Calculated properties

Task: estimate the LDA result for N substituting for O (next to 4 Mg and 2 Zn) in ordered Mg0.5Zn0.5O (No. 123) (1 in 16) (remark: doubtful: the k-mesh, or the interpolation on it, may be too coarse).
Answer: total spin magnetic moment of the cell 0.375 Bohr magnetons and maximum local spin moment 0.119 Bohr magnetons

Task: estimate the GGA-PBE result for neutral interstitial Al in Al3BN4 (No. 36) (32-atom cell).
Answer: total spin magnetic moment of the cell 1 Bohr magnetons and maximum local spin moment 0.143 Bohr magnetons

Q: What does GGA-PBE give for C substituting for N (next to 2 Ge and 1 Si) in ordered Ge1.5Si1.5N4 (No. 146) (1 in 16)?
A: The total spin magnetic moment of the cell is 1 Bohr magnetons and the maximum local spin moment is 0.235 Bohr magnetons.

Task: estimate the MS2 result for Mn substituting for Ni in RuNiAl2 intermetallic (No. 225) (1 in 8) (remark: doubtful).
Answer: total spin magnetic moment of the cell 0.000 Bohr magnetons and maximum local spin moment 0.000 Bohr magnetons

Task: estimate the GGA-PBE result for a neutral N-site vacancy (site 2 of 8) in ordered Si0.5Ge2.5N4 (No. 6) (28-atom cell).
Answer: total spin magnetic moment of the cell 1 Bohr magnetons and maximum local spin moment 0.243 Bohr magnetons

Task: estimate the GGA-PBE result for a neutral B-site vacancy in calcite-type GaBO3 (No. 167) (40-atom cell).
Answer: total spin magnetic moment of the cell 3 Bohr magnetons and maximum local spin moment 0.703 Bohr magnetons

Task: estimate the WC result for Cd substituting for Al in In2GaAlO6 (indium gallium aluminum oxide) (No. 187) (1 in 4) (remark: doubtful: a missing or small moment may come from starting with too little spin, or none).
Answer: total spin magnetic moment of the cell 0.000 Bohr magnetons and maximum local spin moment 0.000 Bohr magnetons

Task: estimate the GGA-PBEsol result for a neutral In-site vacancy (site 1 of 2) in ScIn2AlO6 (scandium indium aluminum oxide) (No. 146) (40-atom cell).
Answer: total spin magnetic moment of the cell 2.999 Bohr magnetons and maximum local spin moment 0.422 Bohr magnetons

Task: estimate the GGA-PBE result for a neutral Cu-on-In antisite defect (site 2 of 2) in LiCuIn2Se4 (lithium copper indium selenide) (No. 82) (32-atom cell) (remark: doubtful: the moment doesn't fit the electron count, so bands are partly filled on this k-mesh).
Answer: total spin magnetic moment of the cell 0.507 Bohr magnetons and maximum local spin moment 0.074 Bohr magnetons

Task: estimate the GGA-PBEsol result for a neutral Mo-on-Se antisite defect (site 3 of 3) in Mo4SSe3Te4 (No. 156) (48-atom cell).
Answer: total spin magnetic moment of the cell 1.994 Bohr magnetons and maximum local spin moment 1.343 Bohr magnetons

Q: What does GGA-PBE give for Fe substituting for Ni in NiO (R-3m) (under -3% of biaxial strain in the (0001) plane, 1 in 14) (remark: doubtful: the moment doesn't fit the electron count, so bands are partly filled on this k-mesh)?
A: The total spin magnetic moment of the cell is 2.298 Bohr magnetons and the maximum local spin moment is 3.461 Bohr magnetons.

Task: estimate the PBE+D3(BJ) result for Ge substituting for N in nitratine (NaNO3) (R-3c) (25% Ge).
Answer: total spin magnetic moment of the cell 1 Bohr magnetons and maximum local spin moment 0.368 Bohr magnetons

Q: What does PBE+rVV10L give for Cl substituting for O (4-fold site) in NaCu7O4 (C2/m) (1 in 8) (remark: doubtful: the moment doesn't fit the electron count, so bands are partly filled on this k-mesh)?
A: The total spin magnetic moment of the cell is 0.625 Bohr magnetons and the maximum local spin moment is 0.078 Bohr magnetons.

Task: estimate the r2SCAN+rVV10 result for Pb substituting for Sb (site 1 of 3) in a sheet of BiSb3Se2Te4 (1 in 6) (remark: doubtful: the moment doesn't fit the electron count, so bands are partly filled on this k-mesh).
Answer: total spin magnetic moment of the cell 0.793 Bohr magnetons and maximum local spin moment 0.073 Bohr magnetons

Task: estimate the PW91 result for Si substituting for B in BSb (No. 216) (1 in 16) (remark: doubtful).
Answer: total spin magnetic moment of the cell 0.332 Bohr magnetons and maximum local spin moment 0.031 Bohr magnetons

Task: estimate the r²SCAN result for a neutral Cs-site vacancy in Cs2SiF6 (No. 225) (36-atom cell).
Answer: total spin magnetic moment of the cell 1 Bohr magnetons and maximum local spin moment 0.046 Bohr magnetons

Task: estimate the GGA-PBEsol result for a neutral Al-site vacancy in In2AlN3 (indium aluminum nitride) (No. 156) (24-atom cell).
Answer: total spin magnetic moment of the cell 2.993 Bohr magnetons and maximum local spin moment 0.457 Bohr magnetons

Task: estimate the GGA-PBEsol result for a neutral Cs-site vacancy in vacancy-ordered double perovskite Cs2HfCl6 (36-atom cell).
Answer: total spin magnetic moment of the cell 0.994 Bohr magnetons and maximum local spin moment 0.020 Bohr magnetons

Q: What does GGA-PBEsol give for In substituting for Cd in CdCr2Se4 (cadmium chromium selenide) (No. 141) (1 in 4) (remark: doubtful: the moment doesn't fit the electron count, so bands are partly filled on this k-mesh)?
A: The total spin magnetic moment of the cell is 23.89 Bohr magnetons and the maximum local spin moment is 2.969 Bohr magnetons.

Q: What does GGA-PBEsol give for Ta substituting for Zr in ordered Hf0.5Zr0.5O2 (No. 59) (1 in 8) (remark: doubtful: the moment doesn't fit the electron count, so bands are partly filled on this k-mesh)?
A: The total spin magnetic moment of the cell is 0.875 Bohr magnetons and the maximum local spin moment is 0.290 Bohr magnetons.

Q: What does r²SCAN give for Ag substituting for Pd in Na2PdC2 (P-3m1) (1 in 6) (remark: doubtful)?
A: The total spin magnetic moment of the cell is 0.304 Bohr magnetons and the maximum local spin moment is 0.009 Bohr magnetons.

Task: estimate the mBJ result for neutral interstitial N in Ge2SiN4 (No. 9) (28-atom cell).
Answer: total spin magnetic moment of the cell 1 Bohr magnetons and maximum local spin moment 0.428 Bohr magnetons

Task: estimate the rev-vdW-DF2 result for Ti substituting for Sb (site 1 of 2) in GeSb2S4 (No. 160) (1 in 8) (remark: doubtful).
Answer: total spin magnetic moment of the cell 0.332 Bohr magnetons and maximum local spin moment 0.185 Bohr magnetons

Task: estimate the revTPSS result for As substituting for S in Mg3SSeTe (No. 44) (1 in 5).
Answer: total spin magnetic moment of the cell 1 Bohr magnetons and maximum local spin moment 0.320 Bohr magnetons

Q: What does GGA-PBEsol give for a neutral Na vacancy (site 3 of 3) in Na5ReO6 (C2/m) (36-atom cell)?
A: The total spin magnetic moment of the cell is 0.998 Bohr magnetons and the maximum local spin moment is 0.163 Bohr magnetons.

Task: estimate the GGA-PBEsol result for Bi substituting for Te in HgZnSeTe (R3m) (1 in 7) (remark: doubtful).
Answer: total spin magnetic moment of the cell 0.203 Bohr magnetons and maximum local spin moment 0.036 Bohr magnetons

Task: estimate the GGA-PBE result for P substituting for O (2-fold site) in K2Pb2Si2O7 (No. 147) (1 in 14) (remark: doubtful: the moment doesn't fit the electron count, so bands are partly filled on this k-mesh).
Answer: total spin magnetic moment of the cell 0.500 Bohr magnetons and maximum local spin moment 0.151 Bohr magnetons

Q: What does LDA give for N substituting for O (site 3 of 5) in TaNbO5 (tantalum niobium oxide) (No. 6) (20% N) (remark: doubtful: the moment doesn't fit the electron count, so bands are partly filled on this k-mesh)?
A: The total spin magnetic moment of the cell is 0.555 Bohr magnetons and the maximum local spin moment is 0.319 Bohr magnetons.

Q: What does AM05 give for Sb substituting for Mn (site 2 of 2) in Ca2Mn3O8 (calcium manganese oxide) (No. 12) (1 in 6)?
A: The total spin magnetic moment of the cell is 14 Bohr magnetons and the maximum local spin moment is 2.678 Bohr magnetons.

Task: estimate the GGA-PBE result for a neutral Ru-site vacancy in ZrRuO4 (zirconium ruthenium oxide) (No. 65) (24-atom cell) (remark: doubtful: the moment doesn't fit the electron count, so bands are partly filled on this k-mesh).
Answer: total spin magnetic moment of the cell 0.933 Bohr magnetons and maximum local spin moment 1.114 Bohr magnetons

Q: What does LDA give for Pb substituting for Ga (site 3 of 3) in Ga3AlAs2P2 (No. 1) (1 in 12) (remark: doubtful: the moment doesn't fit the electron count, so bands are partly filled on this k-mesh)?
A: The total spin magnetic moment of the cell is 0.543 Bohr magnetons and the maximum local spin moment is 0.108 Bohr magnetons.

Task: estimate the GGA-PBE result for a neutral F-site vacancy (next to 6 Cs) in ordered Cs0.75Rb0.25F (No. 221) (32-atom cell).
Answer: total spin magnetic moment of the cell 0.965 Bohr magnetons and maximum local spin moment 0.014 Bohr magnetons